Relaxed structures from a DFT study of interstitial C at the coincidence interface of Si-terminated CoSi2(111) with Si-terminated 3C-SiC(111)

They can include metastable forms and reference structures, such as a clean host or a free molecule. Learned potentials proposed many of the starting structures, and made any amorphous part.

A periodic cell (CCo32Si64), relaxed in r2SCAN:
97
Lattice="10.6311 0 0 0 10.6311 0 0 0 10.6311" pbc="T T T"
Co 5.245 5.309 0.023
Co 10.602 5.304 0.023
Co 10.608 10.579 0.023
C 5.345 0.053 0.252
Si 1.276 1.307 1.338
Si 3.982 1.291 1.314
Si 9.268 1.297 1.328
Si 1.295 3.942 1.327
Si 9.239 3.938 1.314
Si 3.935 3.962 1.34
Si 6.595 3.971 1.328
Si 1.308 6.637 1.32
Si 3.926 6.616 1.347
Si 6.606 6.607 1.334
Si 9.237 6.631 1.326
Si 1.282 9.261 1.344
Si 3.963 9.295 1.31
Si 6.589 9.315 1.313
Si 9.261 9.269 1.339
Si 6.619 1.322 1.371
Co 5.285 2.607 2.635
Co 5.277 7.999 2.599
Co 2.667 10.61 2.599
Co 7.903 10.617 2.635
Co 10.563 2.624 2.656
Co 2.611 5.283 2.656
Co 7.923 5.266 2.653
Co 10.581 7.943 2.654
Si 1.299 1.292 3.971
Si 3.936 1.309 3.985
Si 6.602 1.306 4.011
Si 9.248 1.296 3.994
Si 1.286 3.947 3.978
Si 6.597 3.949 3.995
Si 9.245 3.948 3.994
Si 3.94 3.951 3.979
Si 1.291 6.626 3.976
Si 3.948 6.636 3.961
Si 6.59 6.631 3.971
Si 9.244 6.62 3.977
Si 1.306 9.278 3.958
Si 3.927 9.263 3.981
Si 6.608 9.267 3.984
Si 9.247 9.272 3.981
Co 2.611 2.626 5.332
Co 5.246 5.306 5.302
Co 10.602 5.306 5.288
Co 2.61 7.945 5.315
Co 7.923 7.942 5.332
Co 5.248 10.58 5.29
Co 10.604 10.579 5.302
Co 7.923 2.622 5.397
Si 6.538 1.236 6.579
Si 9.3 1.22 6.604
Si 3.941 1.302 6.617
Si 1.269 3.95 6.65
Si 6.52 4.004 6.603
Si 9.318 4.018 6.585
Si 1.284 6.617 6.649
Si 3.933 9.262 6.618
Si 6.599 9.274 6.617
Si 1.279 1.293 6.654
Si 3.954 3.94 6.659
Si 3.938 6.625 6.654
Si 6.592 6.61 6.655
Si 9.25 6.604 6.651
Si 1.293 9.275 6.657
Si 9.236 9.285 6.659
Co 7.861 0.043 8.037
Co 5.341 2.563 8.035
Co 7.928 2.629 7.972
Co 10.506 2.62 7.985
Co 7.919 5.208 7.984
Co 2.609 5.264 7.977
Co 10.564 7.946 7.977
Co 5.282 7.982 8.01
Co 2.653 10.616 8.01
Si 3.885 1.359 9.238
Si 3.9 9.233 9.242
Si 6.659 9.213 9.233
Si 1.252 1.304 9.299
Si 1.281 3.942 9.312
Si 3.941 3.976 9.302
Si 1.293 6.63 9.31
Si 3.931 6.598 9.29
Si 6.604 6.585 9.299
Si 9.242 6.611 9.311
Si 1.267 9.264 9.292
Si 9.274 9.277 9.302
Si 9.313 1.237 9.369
Si 6.537 4.013 9.368
Si 9.296 4.002 9.384
Si 6.448 1.15 9.457
Co 2.657 2.581 10.62
Co 7.863 2.565 10.564
Co 2.671 8.001 10.623
Co 7.881 7.992 10.619

A slab (C53Co36Si124, net moment 1 μB), relaxed in r2SCAN with the first 53 atoms held:
213
Lattice="11.2757 0 0 -5.6379 9.765 0 0 0 33.52" pbc="T T F"
Si 0.004 0 13.895
Si 6.061 1.487 14.012
Si 0.769 2.977 14.017
Si 3.901 3.776 14.012
Si 6.963 4.503 14.012
Si -1.332 5.278 14.03
Si 1.738 5.97 14.03
Si -3.438 7.615 14.017
Si -0.395 8.283 14.03
Si 2.681 8.939 14.017
Si 2.999 0.852 14.07
Si 9.044 2.168 14.07
Si 4.882 6.745 14.07
C 9.593 0.386 14.632
C 1.181 1.268 14.632
C -0.994 3.494 14.591
C 2.13 4.197 14.561
C -3.062 5.826 14.561
C 3.115 7.154 14.591
C 6.151 8.112 14.632
C -2.11 8.883 14.591
C 0.944 9.508 14.561
C 4.352 2.074 14.696
C 7.309 2.729 14.696
C 5.264 4.963 14.696
C 0.004 6.51 14.671
Si 5.642 3.255 16.244
Si 0.004 0 16.348
Si -1.45 3.329 16.417
Si 2.08 3.745 16.365
Si -3.429 6.095 16.365
Si 3.485 6.842 16.417
Si -2.024 9.36 16.417
Si 1.361 9.69 16.365
Si 0.004 6.51 16.596
Co 0.56 2.131 16.913
Co 3.724 2.077 16.869
Co 7.621 2.183 16.869
Co 5.58 5.505 16.869
Co -4.067 8.218 16.913
Co 3.518 9.182 16.913
Co -1.726 5.23 17.536
Co 1.977 5.653 17.536
Co -0.24 8.648 17.536
Si 2.005 0.775 17.835
Si 9.608 1.346 17.835
Si 5.312 7.645 17.835
Si 5.624 1.184 17.851
Si 0.259 4.25 17.872
Si 3.857 4.306 17.851
Si 7.444 4.276 17.851
Si -2.081 7.419 17.872
Si 1.834 7.861 17.872
Si 0 -0.001 6.504
Si 3.037 0.752 6.504
Si 6.074 1.502 6.512
Si 9.109 2.252 6.503
Si 0.878 3.01 6.503
Si 3.914 3.759 6.513
Si 6.946 4.509 6.514
Si -1.298 5.26 6.5
Si 1.74 6.007 6.501
Si 4.777 6.758 6.506
Si -3.462 7.508 6.505
Si -0.429 8.264 6.5
Si 2.599 9.009 6.505
C 9.538 0.496 7.092
C 1.301 1.254 7.091
C 4.338 2.002 7.103
C 7.377 2.755 7.103
C -0.861 3.506 7.087
C 2.179 4.26 7.102
C 5.214 5.01 7.108
C -3.026 5.757 7.104
C 0.006 6.51 7.09
C 3.041 7.257 7.092
C 6.081 8.011 7.093
C -2.161 8.764 7.091
C 0.868 9.514 7.103
Si 9.538 0.494 8.994
Si 1.3 1.259 8.994
Si 4.335 2.005 9.007
Si 7.377 2.75 9.007
Si -0.864 3.506 8.991
Si 2.174 4.265 9.006
Si 5.214 5.011 9.01
Si -3.023 5.756 9.007
Si 0.005 6.51 8.994
Si 3.04 7.258 8.994
Si 6.084 8.012 8.995
Si -2.161 8.765 8.994
Si 0.865 9.511 9.006
C 4.766 0.251 9.623
C 7.804 0.992 9.617
C -0.443 1.754 9.595
C 2.599 2.514 9.616
C 5.641 3.255 9.615
C 8.682 3.998 9.622
C 0.434 4.76 9.608
C 3.479 5.516 9.624
C 6.522 6.261 9.618
C -1.725 7.013 9.61
C 1.305 7.757 9.61
C 4.345 8.502 9.597
C -3.891 9.274 9.596
Si 4.756 0.255 11.525
Si 7.801 0.972 11.515
Si -0.453 1.754 11.487
Si 2.584 2.526 11.515
Si 5.642 3.255 11.508
Si 8.683 3.988 11.525
Si 0.425 4.761 11.507
Si 3.487 5.523 11.525
Si 6.54 6.268 11.516
Si -1.722 7.02 11.508
Si 1.308 7.75 11.508
Si 4.352 8.493 11.488
Si -3.887 9.284 11.487
C 0.004 0 12.04
C 3.018 0.794 12.146
C 6.059 1.499 12.123
C 9.085 2.214 12.146
C 0.829 3.007 12.113
C 3.913 3.772 12.123
C 6.954 4.494 12.123
C -1.302 5.266 12.13
C 1.734 6.001 12.13
C 4.822 6.758 12.146
C -3.442 7.547 12.114
C -0.421 8.263 12.131
C 2.624 8.977 12.113
Si 0.158 2.143 19.306
Si 3.745 2.139 19.3
Si 7.54 2.186 19.296
Si 5.61 5.45 19.304
Si -3.873 8.555 19.305
Si 3.699 8.84 19.323
Si 1.833 5.379 19.685
Si -1.949 5.468 19.681
Si 0.037 8.715 19.683
Co 1.926 0.957 20.091
Co 5.673 1.143 20.133
Co 9.468 1.219 20.081
Co 3.756 4.295 20.102
Co 7.448 4.344 20.143
Co 5.498 7.612 20.095
Co -0.074 4.293 20.165
Co 1.917 7.601 20.168
Co -1.911 7.656 20.156
Si 11.269 0.002 20.931
Si 7.577 0.073 20.945
Si 1.889 3.163 20.926
Si 7.413 6.547 20.939
Si 3.799 0.049 20.994
Si 5.609 3.264 20.965
Si 9.319 3.287 21.044
Si -0.015 6.519 21
Si 3.757 6.459 20.99
Si 1.87 1.051 22.443
Si 9.404 1.137 22.363
Si 3.744 4.331 22.437
Si 5.632 1.099 22.474
Si -0.014 4.331 22.484
Si 7.468 4.351 22.474
Si -1.907 7.626 22.465
Si 1.875 7.608 22.498
Si 5.596 7.617 22.45
Co 1.882 3.248 23.203
Co 5.594 3.274 23.245
Co 7.49 6.527 23.225
Co 3.76 0.002 23.257
Co 7.555 0.046 23.253
Co 11.221 0.042 23.264
Co -0.02 6.511 23.254
Co 3.74 6.466 23.254
Co 9.367 3.272 23.386
Si -1.905 5.478 23.941
Si 0.057 2.223 23.999
Si 3.743 2.158 24.031
Si 7.422 2.228 24.011
Si 1.862 5.409 24.036
Si 5.619 5.427 24.043
Si 3.748 8.585 23.989
Si -3.774 8.692 24.037
Si 0.002 8.684 24.051
Co 9.382 1.073 24.75
Si 1.885 3.234 25.509
Si 5.603 3.238 25.535
Si -3.739 6.482 25.53
Si -0.055 6.475 25.54
Si -1.89 9.756 25.534
Si 3.743 6.489 25.561
Si -5.563 9.756 25.594
Si 1.777 9.755 25.592
Si -1.895 3.628 25.731
C -1.905 5.65 25.999
Co -0.138 2.21 26.282
Co 3.742 2.161 26.321
Co 7.627 2.209 26.292
Co -3.737 8.611 26.344
Co 3.746 8.731 26.264
Co 1.821 5.438 26.352
Co 5.672 5.444 26.353
Co -0.045 8.61 26.36
Si 1.913 7.617 26.939
Si 5.581 7.621 26.932
Si 1.832 1.093 26.963
Si 5.658 1.09 26.972
Si 3.744 4.348 26.951
Si -1.894 7.49 26.977
Si 0.253 4.173 27.134
Si 7.251 4.186 27.138
Si 9.386 1.017 27.154

A slab (C52Co36Si124, net moment 0.8 μB), relaxed in r2SCAN with the first 53 atoms held:
212
Lattice="11.2757 0 0 -5.6379 9.765 0 0 0 33.52" pbc="T T F"
Si 0.004 0 13.895
Si 6.061 1.487 14.012
Si 0.769 2.977 14.017
Si 3.901 3.776 14.012
Si 6.963 4.503 14.012
Si -1.332 5.278 14.03
Si 1.738 5.97 14.03
Si -3.438 7.615 14.017
Si -0.395 8.283 14.03
Si 2.681 8.939 14.017
Si 2.999 0.852 14.07
Si 9.044 2.168 14.07
Si 4.882 6.745 14.07
C 9.593 0.386 14.632
C 1.181 1.268 14.632
C -0.994 3.494 14.591
C 2.13 4.197 14.561
C -3.062 5.826 14.561
C 3.115 7.154 14.591
C 6.151 8.112 14.632
C -2.11 8.883 14.591
C 0.944 9.508 14.561
C 4.352 2.074 14.696
C 7.309 2.729 14.696
C 5.264 4.963 14.696
C 0.004 6.51 14.671
Si 5.642 3.255 16.244
Si 0.004 0 16.348
Si -1.45 3.329 16.417
Si 2.08 3.745 16.365
Si -3.429 6.095 16.365
Si 3.485 6.842 16.417
Si -2.024 9.36 16.417
Si 1.361 9.69 16.365
Si 0.004 6.51 16.596
Co 0.56 2.131 16.913
Co 3.724 2.077 16.869
Co 7.621 2.183 16.869
Co 5.58 5.505 16.869
Co -4.067 8.218 16.913
Co 3.518 9.182 16.913
Co -1.726 5.23 17.536
Co 1.977 5.653 17.536
Co -0.24 8.648 17.536
Si 2.005 0.775 17.835
Si 9.608 1.346 17.835
Si 5.312 7.645 17.835
Si 5.624 1.184 17.851
Si 0.259 4.25 17.872
Si 3.857 4.306 17.851
Si 7.444 4.276 17.851
Si -2.081 7.419 17.872
Si 1.834 7.861 17.872
Si 0 -0.001 6.504
Si 3.037 0.752 6.504
Si 6.074 1.502 6.512
Si 9.109 2.252 6.503
Si 0.878 3.01 6.503
Si 3.914 3.759 6.513
Si 6.946 4.509 6.514
Si -1.298 5.26 6.5
Si 1.74 6.007 6.501
Si 4.777 6.758 6.506
Si -3.462 7.508 6.505
Si -0.429 8.264 6.5
Si 2.599 9.009 6.505
C 9.538 0.496 7.092
C 1.301 1.254 7.091
C 4.338 2.002 7.103
C 7.377 2.755 7.103
C -0.861 3.506 7.087
C 2.179 4.26 7.102
C 5.214 5.01 7.108
C -3.026 5.757 7.104
C 0.006 6.51 7.09
C 3.041 7.258 7.092
C 6.081 8.011 7.093
C -2.161 8.764 7.091
C 0.868 9.514 7.103
Si 9.538 0.494 8.994
Si 1.3 1.259 8.994
Si 4.335 2.005 9.007
Si 7.377 2.75 9.007
Si -0.864 3.506 8.991
Si 2.174 4.265 9.006
Si 5.214 5.011 9.01
Si -3.023 5.756 9.007
Si 0.005 6.51 8.994
Si 3.04 7.258 8.994
Si 6.084 8.012 8.995
Si -2.161 8.765 8.994
Si 0.865 9.511 9.006
C 4.766 0.251 9.623
C 7.804 0.992 9.617
C -0.443 1.754 9.595
C 2.599 2.514 9.616
C 5.641 3.255 9.615
C 8.682 3.998 9.622
C 0.434 4.76 9.608
C 3.479 5.516 9.624
C 6.522 6.261 9.618
C -1.725 7.013 9.61
C 1.305 7.757 9.61
C 4.345 8.502 9.597
C -3.891 9.274 9.596
Si 4.756 0.255 11.525
Si 7.801 0.972 11.515
Si -0.453 1.754 11.487
Si 2.584 2.526 11.515
Si 5.642 3.255 11.508
Si 8.683 3.988 11.525
Si 0.425 4.761 11.507
Si 3.487 5.522 11.525
Si 6.54 6.268 11.516
Si -1.722 7.02 11.508
Si 1.308 7.75 11.508
Si 4.352 8.493 11.488
Si -3.887 9.284 11.487
C 0.004 0 12.04
C 3.018 0.794 12.146
C 6.059 1.499 12.123
C 9.085 2.214 12.145
C 0.829 3.007 12.113
C 3.912 3.772 12.123
C 6.954 4.494 12.123
C -1.302 5.266 12.13
C 1.734 6.001 12.13
C 4.822 6.758 12.146
C -3.442 7.547 12.114
C -0.42 8.263 12.131
C 2.625 8.977 12.113
Si 0.165 2.144 19.316
Si 3.757 2.141 19.298
Si 7.554 2.184 19.298
Si 5.618 5.448 19.294
Si -3.859 8.56 19.317
Si 3.707 8.835 19.318
Si 1.87 5.375 19.686
Si -1.917 5.469 19.686
Si 0.06 8.711 19.687
Co 1.946 0.966 20.087
Co 5.683 1.148 20.128
Co 9.479 1.205 20.088
Co 3.783 4.285 20.116
Co 7.463 4.354 20.115
Co 5.504 7.605 20.085
Co -0.035 4.296 20.16
Co 1.942 7.588 20.165
Co -1.896 7.656 20.16
Si 0.004 0.003 20.916
Si 7.591 0.071 20.946
Si 1.904 3.165 20.946
Si 7.429 6.544 20.943
Si 3.817 0.05 21.005
Si 5.642 3.266 20.976
Si 9.338 3.281 21.005
Si 0.004 6.516 21.017
Si 3.773 6.451 21.004
Si 1.893 1.062 22.444
Si 9.423 1.11 22.444
Si 3.764 4.326 22.447
Si 7.51 4.354 22.447
Si 5.614 7.608 22.432
Si 5.658 1.118 22.472
Si -0.002 4.331 22.498
Si -1.881 7.61 22.5
Si 1.904 7.595 22.504
Co 0.007 0.001 23.215
Co 7.539 0.015 23.223
Co 1.891 3.244 23.232
Co 7.501 6.524 23.226
Co 3.787 0.017 23.263
Co 5.645 3.291 23.265
Co 9.376 3.276 23.273
Co 0.005 6.511 23.263
Co 3.773 6.481 23.276
Si -0.003 2.179 24.02
Si -3.736 8.697 24.031
Si 3.759 8.68 24.028
Si 3.743 2.158 24.056
Si 7.543 2.155 24.057
Si -1.876 5.448 24.059
Si 1.868 5.419 24.06
Si 5.65 5.456 24.057
Si 0.02 8.68 24.061
Si 5.645 3.192 25.434
Si 0.004 0.019 25.523
Si 7.532 0.016 25.546
Si 7.489 6.502 25.529
Si 3.758 0.015 25.564
Si 1.894 3.243 25.555
Si 9.382 3.249 25.574
Si 0.001 6.496 25.565
Si 3.78 6.499 25.557
Co 0.003 2.179 26.287
Co -3.755 8.641 26.319
Co 3.76 8.647 26.318
Co 3.787 2.192 26.376
Co 7.49 2.182 26.378
Co -1.945 5.443 26.36
Co 1.934 5.429 26.362
Co 0.011 8.684 26.355
Si 1.878 1.067 26.952
Si 9.404 1.069 26.954
Si -0.005 4.361 26.969
Si -1.841 7.619 26.983
Si 1.856 7.61 26.983
Si 5.638 7.712 26.985
Si 5.638 1.003 27.106
Si 3.632 4.317 27.206
Si 7.642 4.312 27.201
Co 5.636 3.31 27.625

A slab (C53Co36Si124, net moment 12.7 μB), relaxed in r2SCAN with the first 53 atoms held:
213
Lattice="11.2757 0 0 -5.6379 9.765 0 0 0 33.52" pbc="T T F"
Si 0.004 0 13.895
Si 6.061 1.487 14.012
Si 0.769 2.977 14.017
Si 3.901 3.776 14.012
Si 6.963 4.503 14.012
Si -1.332 5.278 14.03
Si 1.738 5.97 14.03
Si -3.438 7.615 14.017
Si -0.395 8.283 14.03
Si 2.681 8.939 14.017
Si 2.999 0.852 14.07
Si 9.044 2.168 14.07
Si 4.882 6.745 14.07
C 9.593 0.386 14.632
C 1.181 1.268 14.632
C -0.994 3.494 14.591
C 2.13 4.197 14.561
C -3.062 5.826 14.561
C 3.115 7.154 14.591
C 6.151 8.112 14.632
C -2.11 8.883 14.591
C 0.944 9.508 14.561
C 4.352 2.074 14.696
C 7.309 2.729 14.696
C 5.264 4.963 14.696
C 0.004 6.51 14.671
Si 5.642 3.255 16.244
Si 0.004 0 16.348
Si -1.45 3.329 16.417
Si 2.08 3.745 16.365
Si -3.429 6.095 16.365
Si 3.485 6.842 16.417
Si -2.024 9.36 16.417
Si 1.361 9.69 16.365
Si 0.004 6.51 16.596
Co 0.56 2.131 16.913
Co 3.724 2.077 16.869
Co 7.621 2.183 16.869
Co 5.58 5.505 16.869
Co -4.067 8.218 16.913
Co 3.518 9.182 16.913
Co -1.726 5.23 17.536
Co 1.977 5.653 17.536
Co -0.24 8.648 17.536
Si 2.005 0.775 17.835
Si 9.608 1.346 17.835
Si 5.312 7.645 17.835
Si 5.624 1.184 17.851
Si 0.259 4.25 17.872
Si 3.857 4.306 17.851
Si 7.444 4.276 17.851
Si -2.081 7.419 17.872
Si 1.834 7.861 17.872
Si 0.004 0 6.501
Si 3.04 0.754 6.501
Si 6.074 1.503 6.509
Si 9.109 2.253 6.501
Si 0.873 3.009 6.5
Si 3.908 3.757 6.509
Si 6.944 4.505 6.509
Si -1.298 5.259 6.495
Si 1.739 6.008 6.496
Si 4.776 6.759 6.501
Si -3.462 7.508 6.5
Si -0.428 8.263 6.495
Si 2.601 9.013 6.5
C 9.542 0.498 7.092
C 1.304 1.256 7.092
C 4.339 2.004 7.105
C 7.377 2.752 7.105
C -0.865 3.507 7.09
C 2.173 4.26 7.101
C 5.21 5.009 7.105
C -3.029 5.756 7.101
C 0.004 6.51 7.09
C 3.039 7.259 7.09
C 6.079 8.011 7.092
C -2.162 8.764 7.09
C 0.868 9.514 7.101
Si 9.54 0.494 8.995
Si 1.302 1.26 8.995
Si 4.335 2.006 9.008
Si 7.377 2.749 9.008
Si -0.865 3.507 8.993
Si 2.172 4.265 9.006
Si 5.213 5.011 9.008
Si -3.024 5.755 9.006
Si 0.004 6.51 8.994
Si 3.039 7.259 8.993
Si 6.083 8.011 8.995
Si -2.162 8.764 8.993
Si 0.864 9.51 9.006
C 4.766 0.251 9.622
C 7.804 0.991 9.616
C -0.442 1.755 9.595
C 2.599 2.515 9.616
C 5.642 3.255 9.615
C 8.681 3.999 9.622
C 0.433 4.761 9.608
C 3.478 5.516 9.622
C 6.522 6.26 9.616
C -1.726 7.013 9.608
C 1.304 7.757 9.608
C 4.344 8.502 9.595
C -3.891 9.274 9.595
Si 4.756 0.255 11.525
Si 7.802 0.972 11.515
Si -0.453 1.754 11.487
Si 2.584 2.526 11.515
Si 5.642 3.255 11.508
Si 8.683 3.988 11.525
Si 0.425 4.761 11.507
Si 3.487 5.523 11.525
Si 6.54 6.268 11.515
Si -1.722 7.02 11.507
Si 1.308 7.75 11.507
Si 4.352 8.493 11.487
Si -3.887 9.284 11.487
C 0.004 0 12.039
C 3.018 0.794 12.144
C 6.059 1.499 12.122
C 9.085 2.214 12.144
C 0.829 3.007 12.112
C 3.913 3.772 12.122
C 6.954 4.495 12.122
C -1.302 5.266 12.13
C 1.734 6.001 12.13
C 4.822 6.758 12.144
C -3.442 7.547 12.112
C -0.42 8.263 12.13
C 2.625 8.976 12.112
Si 0.158 2.143 19.306
Si 3.745 2.139 19.3
Si 7.541 2.186 19.296
Si 5.61 5.45 19.303
Si -3.873 8.555 19.305
Si 3.699 8.84 19.323
Si 1.834 5.379 19.686
Si -1.949 5.469 19.682
Si 0.038 8.716 19.683
Co 1.927 0.958 20.09
Co 5.674 1.143 20.133
Co 9.468 1.219 20.081
Co 3.757 4.295 20.102
Co 7.448 4.344 20.143
Co 5.499 7.612 20.095
Co -0.074 4.294 20.164
Co 1.917 7.601 20.168
Co -1.91 7.656 20.155
Si 11.269 0.002 20.932
Si 7.578 0.073 20.946
Si 1.889 3.163 20.927
Si 7.413 6.547 20.939
Si 3.799 0.049 20.994
Si 5.609 3.265 20.967
Si 9.319 3.287 21.044
Si -0.015 6.519 21
Si 3.758 6.459 20.99
Si 1.871 1.051 22.442
Si 9.405 1.136 22.364
Si 3.745 4.331 22.438
Si 5.596 7.617 22.45
Si 5.633 1.099 22.474
Si -0.013 4.331 22.484
Si 7.468 4.351 22.474
Si -1.906 7.627 22.464
Si 1.875 7.608 22.498
Co 1.883 3.248 23.204
Co 5.594 3.274 23.247
Co 7.49 6.526 23.226
Co 3.76 0.002 23.257
Co 7.555 0.046 23.253
Co 11.222 0.042 23.265
Co -0.019 6.511 23.255
Co 3.741 6.466 23.255
Co 9.367 3.271 23.385
Si -1.905 5.478 23.941
Si 0.057 2.224 23.999
Si 3.744 2.158 24.033
Si 7.423 2.229 24.012
Si 1.862 5.409 24.037
Si 5.62 5.427 24.044
Si 3.749 8.585 23.99
Si -3.773 8.692 24.038
Si 0.002 8.684 24.051
Co 9.382 1.072 24.751
Si 1.886 3.233 25.51
Si 5.603 3.237 25.536
Si -3.738 6.482 25.53
Si -0.055 6.474 25.54
Si -1.89 9.757 25.533
Si 3.744 6.489 25.561
Si -5.561 9.756 25.594
Si 1.777 9.754 25.592
Si -1.895 3.627 25.731
C -1.904 5.647 25.999
Co -0.137 2.21 26.283
Co 3.743 2.16 26.324
Co 7.627 2.209 26.293
Co -3.735 8.61 26.346
Co 3.747 8.731 26.265
Co 1.822 5.438 26.352
Co 5.672 5.445 26.354
Co -0.046 8.609 26.361
Si 1.914 7.617 26.941
Si 5.581 7.622 26.934
Si 1.831 1.093 26.966
Si 5.66 1.09 26.975
Si 3.745 4.349 26.953
Si -1.894 7.487 26.978
Si 0.254 4.172 27.135
Si 7.251 4.185 27.139
Si 9.386 1.017 27.154
